Simulation summary

Compound; Space group; System; Theory; Result
Cs4InVP4; I222; +2.25% shear strain between [010] and [100]; MACE-MPA-0 (machine-learned potential); "energy relative to the unstrained cell 0.775 meV/atom; shear stress 0.315 GPa"
SrLaCuO4; I4mm; -; RPBE; density of states within about 0.2 eV of the Fermi level 0.272 states/eV per atom
Ruddlesden-Popper distrontium stannate; #139; -; WC; volume 15.0 Å³/atom
tetragonal Sn5STe4; #139; same cell size and shape as Pb5STe4; DFT-PBE; "mean distance to the nearest neighbour 3.082 Å; mean distance from the Sn site to its 6 nearest neighbours 3.239 Å"
tetragonal LaCuCoGe2; #119; -; DFT-PBEsol; "density of states within about 0.2 eV of the Fermi level 0.737 states/eV per atom; spin polarisation near the Fermi level -36.99 %; largest spin moment on one atom 0.815 μB"
tetragonal Mn6InGeC2; #123; -; MACE-MPA-0 (machine-learned potential); lowest optical phonon at the zone centre (negative if imaginary) 99.23 cm⁻¹
monoclinic Rb3Mn2O2F7; #15; -; PBE+U; volume 17.2 Å³/atom
monoclinic tetrachlorotitanium; #13; -2.4% (001) biaxial strain; rev-vdW-DF2; "energy relative to the unstrained cell 2.759 meV/atom; mean in-plane stress, positive in tension -0.646 GPa"